1. CaMo/a-HfSiO₄: DFT-r2SCAN (remark: a learned potential made the glass; this method failed a lab check: effective work function on HfO₂) effective work function 3.842 eV
2. crystalline IrRe on amorphous ZrO2 with 7 O/nm² between them: DFT-r2SCAN (remark: a learned potential made the glass; this method failed its lab check) effective work function 5.487 eV
3. crystalline Cr₃Hf/a-ZrO₂, with 4.5 interfacial O atoms per nm²: DFT-r2SCAN (remark: a learned potential made the glass; this method failed its lab check) effective work function 3.661 eV
4. MoSc/a-Al₂O₃: DFT-r2SCAN (remark: a learned potential made the glass; this method failed a lab check: effective work function on HfO₂) effective work function 3.544 eV
5. crystalline Cu/a-ZrO₂, with 2 interfacial O atoms per nm²: DFT-r2SCAN (remark: a learned potential made the glass; this method failed its lab check) effective work function 4.862 eV
6. Ru₃In/a-ZrO₂: DFT-r2SCAN (remark: a learned potential made the glass; this method failed a lab check: effective work function on HfO₂) effective work function 4.213 eV
7. crystalline Pt₃Ir/a-ZrO₂, with 2 interfacial O atoms per nm²: DFT-r2SCAN (remark: a learned potential made the glass; this method failed its lab check) effective work function 5.401 eV
8. crystalline TaZrC₂/a-HfSiO₄, with 7 interfacial O atoms per nm²: DFT-r2SCAN (remark: a learned potential made the glass; this method failed its lab check) effective work function 3.918 eV
9. MoTi/a-ZrO₂: DFT-r2SCAN (remark: a learned potential made the glass; this method failed a lab check: effective work function on HfO₂) effective work function 3.839 eV
10. Au₃Ba/a-Al₂O₃: DFT-r2SCAN (remark: a learned potential made the glass; this method failed a lab check: effective work function on HfO₂) effective work function 3.455 eV
11. Hf₃Zn/a-HfO₂: DFT-r2SCAN (remark: a learned potential made the glass; this method failed a lab check: effective work function on HfO₂) effective work function 3.554 eV
12. crystalline Hf3NbN4 on amorphous HfO2: DFT-r2SCAN (remark: a learned potential made the glass; this method failed its lab check) effective work function 3.419 eV
13. Ti₃Pd/a-ZrO₂: DFT-r2SCAN (remark: a learned potential made the glass; this method failed a lab check: effective work function on HfO₂) effective work function 3.782 eV
14. CdSr on amorphous ZrO2: DFT-r2SCAN (remark: a learned potential made the glass; this method failed a lab check: effective work function on HfO₂) effective work function 3.553 eV
15. Sc3Ti on amorphous HfSiO4: DFT-r2SCAN (remark: a learned potential made the glass; this method failed a lab check: effective work function on HfO₂) effective work function 3.880 eV
16. largely disordered BeTi on amorphous HfO2 with 2 O/nm² between them: DFT-r2SCAN (remark: a learned potential made the glass; this method failed its lab check) effective work function 3.648 eV